- ZrSi5N8 in Pm: GFN1-xTB (tight binding) (remark: doubtful) m_e* 4.71 mₑ
- orthorhombic hafnium(IV) silicate in Fmmm, #69: GGA-PBE m_e* 0.76 mₑ
- monoclinic PtHgO₂ in P2₁/c, #14: GGA-PBEsol m_e* 1.36 mₑ
- monoclinic PbSbS₂Br in C2/m, #12, +2% strain along [100], no Poisson relaxation: GGA-PBEsol m_e* 0.31 mₑ
- rhombohedral ScInAlGaO₆ in R3, #146, -2.25% (0001) biaxial strain: GGA-PBEsol m_e* 0.35 mₑ
- tetragonal BiOBr in P4/nmm: DFT-LDA m_e* 0.37 mₑ
- trigonal Ag₃AuI₄ in P3m1, #156: PBE+D3 m_e* 0.19 mₑ
- orthorhombic BaPbTi₂O₆ in Amm2, #38: GGA-PBEsol m_e* 0.74 mₑ
- rhombohedral InGaAl₂O₆ in R3, #146, +3% strain along [112̄0], no Poisson relaxation: DFT-LDA m_e* 0.29 mₑ
- monoclinic lanthanum lutetium oxide in C2/m, #12: GGA-PBEsol m_e* 1.18 mₑ
- SrPbZr2O6 in Pmm2: GGA-PBE (remark: doubtful) m_e* 1.23 mₑ
- 3R-tungsten(IV) sulfide in R3m, #160, under uniaxial strain of +1% in the [0001] direction: PBE+D3(BJ) m_e* 0.53 mₑ
- monoclinic YScTa₂O₈ in C2, #5, under +2.25% shear between [100] and [010]: DFT-LDA (remark: doubtful) m_e* 1.46 mₑ
- trigonal Ti₂Si₃C₅ in P3m1, #156: GGA-PBEsol m_e* 0.80 mₑ
- rhombohedral gallium monophosphide in R3̄m, #166, +1% (112̄0) biaxial strain: revPBE+D3(BJ) (remark: doubtful) m_e* 0.27 mₑ [experiment: unstrained GaP (zincblende, F-43m): electron mass = 0.35 m_e]
- alpha-dirhodium trioxide: GGA-PBEsol m_e* 2.66 mₑ
- ScAlN2 in R-3m: DFT-LDA m_e* 0.34 mₑ
- Sb2S3, sheet, +0.8% biaxial strain in its plane: GGA-PBE m_e* 0.23 mₑ
- α-trisilicon tetranitride, +2.4% (101̄0) biaxial strain: r2SCAN meta-GGA m_e* 0.40 mₑ [experiment: Si3N4 (amorphous): electron mass = 0.5 m_e (film, approximate value)]
- trigonal Ga₅AlP₄As₂ in P3m1, #156, under uniaxial strain of +0.8% in the [112̄0] direction: GGA-PBE (remark: doubtful) m_e* 0.23 mₑ
- monoclinic CdZnW₂O₈ in P2, #3, +0.8% (100) biaxial strain: GGA-PBEsol (remark: doubtful) m_e* 1.74 mₑ
- rhombohedral ordered Hf₀.₄Zr₀.₆O₂ in R3̄m, #166, +3% (0001) biaxial strain: GGA-PBEsol m_e* 0.87 mₑ
- rhombohedral GeSb₂S₄ in R3m, #160, under uniaxial strain of -1% in the [0001] direction: DFT-LDA (remark: doubtful: the gap is so narrow that the bands may be inverted) m_e* 0.14 mₑ
- V2Mo2O11 in R-3m: r2SCAN+D3(BJ)-ATM m_e* 0.69 mₑ
- trigonal ordered Ga₀.₅Al₀.₅N in P3m1, #156: GLLB-SC m_e* 0.25 mₑ
- Al3InN4 in I4/mmm, on the lattice of Sc3InN4: SCAN m_e* 0.15 mₑ
- Ni2Ti2N3F3 in R3, -1% biaxial strain in the (0001) plane: GGA-PBE (remark: doubtful: the gap is so narrow that the bands may be inverted) m_e* 1.82 mₑ
- rhombohedral InAlO₃ in R3̄c, #167: GGA-PBEsol m_e* 0.26 mₑ
- orthorhombic Ga₂Al₃Sb₄As in Imm2, #44: MS2 m_e* 0.12 mₑ
- orthorhombic Ba₂SrTi₃O₉ in Amm2, #38, -1.6% (001) biaxial strain: GGA-PBEsol m_e* 0.60 mₑ
- karrooite (MgTi2O5) in Cmcm, -1% biaxial strain in the (100) plane: GFN1-xTB (tight binding) (remark: doubtful) m_e* 2.28 mₑ
- orthorhombic ordered Ge₀.₇Si₀.₃ in Imm2, #44: GGA-PBE (remark: doubtful) m_e* 0.26 mₑ